DFT results

- CrCsO4Rb2 (I-42m, tetragonal): r2SCAN+U mean Bader basin volume (Cs) 35.9 Å³, mean Bader basin volume (Rb) 26.0 Å³, mean Bader basin volume (Cr) 8.0 Å³, mean Bader basin volume (O) 18.9 Å³